DFT results

KTa(BO3)2 (R-3)
functional: r²SCAN+rVV10
formation energy from the elements: -2.80 eV per atom

rhombohedral NaMgCl3 (R-3)
functional: DFT-r2SCAN
formation energy from the elements: -2.13 eV per atom

tetragonal Ni2Si (I4/mmm)
functional: DFT-PBE
formation energy from the elements: -0.43 eV per atom
observed: Ni2Si (Pnma): formation enthalpy -0.486 eV/atom (298 K)

Ce2Hf4W9Re3 (P-3m1)
functional: DFT-PBE
formation energy from the elements: -0.09 eV per atom

cubic TlBi (Pm-3m)
functional: DFT-r2SCAN
formation energy from the elements: 0.12 eV per atom

hexagonal LaPtP (P-6m2)
functional: DFT-r2SCAN
formation energy from the elements: -1.55 eV per atom

trigonal CsAu3Sn4 (P-3m1)
functional: DFT-PBE
formation energy from the elements: -0.20 eV per atom

trigonal Ni2Ga2Si (P-3m1)
functional: DFT-r2SCAN
formation energy from the elements: -0.40 eV per atom

rock salt SnAs (Fm-3m)
functional: DFT-PBE
formation energy from the elements: -0.06 eV per atom

monoclinic NaInTe2O8 (P2/c)
functional: DFT-r2SCAN
formation energy from the elements: -1.32 eV per atom

Mg2HfNb6O11 (P-3m1)
functional: DFT-r2SCAN
formation energy from the elements: -2.67 eV per atom

orthorhombic Na2(BH4)(NH2) (Pmma)
functional: DFT-r2SCAN
formation energy from the elements: -0.38 eV per atom